With ωB97X-D3(BJ), we obtain for gaseous Nb(NtBu)(NEt2)3⁺ (doublet, cation of: (tert-butylimido)tris(diethylamido)niobium (TBTDEN)) a lowest Hirshfeld spin population on one diethylamido ligand of 0.00 and a highest Hirshfeld spin population on one diethylamido ligand of 0.89.
Calculations on gaseous Nb(NtBu)(NEt2)2 (name: (tert-butylimido)bis(diethylamido)niobium) with ωB97X-D3(BJ) yield a lowest Hirshfeld spin population on one diethylamido ligand of 0.01 and a highest Hirshfeld spin population on one diethylamido ligand of 0.02.
Calculations on gaseous Ta(NtBu)(NEt2)3⁺ (doublet, cation of: (tert-butylimido)tris(diethylamido)tantalum (TBTDET)) with ωB97X-D3(BJ) yield a lowest Hirshfeld spin population on one diethylamido ligand of 0.00 and a highest Hirshfeld spin population on one diethylamido ligand of 0.86.